| compound | symmetry | theory | remark | bulk modulus [GPa] |
|---|---|---|---|---|
| In2Al2AsSb3 | Pmm2 | LDA | - | 54 |
| niobium platinum silicide Nb2PtSi2 | Immm | MACE-MPA-0 (machine-learned potential) | - | 251 |
| Rb2ZrCl2Br4 | C2/m | PET-MAD-S 1.6+D3(BJ) (machine-learned potential) | - | 17 |
| cesium rubidium selenide CsRb3Se2 | P-4m2 | PET-OMat-S (machine-learned potential) | - | 13 |
| lithium scandium tantalum oxide LiSc2TaO6 | R3 | WC | - | 121 |
| AuCuIn2Te4 | I-4 | BEEF-vdW | - | 38 |
| Pd-Ag-Cu compound Pd5Ag2Cu | I4/mmm | SevenNet-0 (machine-learned potential) | - | 133 |
| Fe-Ru-Pt compound Fe3RuPt4 | I4/mmm | r²SCAN | not the ground state | 235 |
| Mg2ZnCdHf2O8 | Imm2 | SevenNet-l3i5 (machine-learned potential) | - | 128 |
| Cu-Ag-Zn compound Cu2AgZn | P4mm | GGA-PBEsol | - | 134 |
| Ti-Au-Cd compound TiAu2Cd | Fm-3m | r²SCAN | - | 140 |
| BaSrFe4P2As2 | Amm2 | HSE | - | 91 |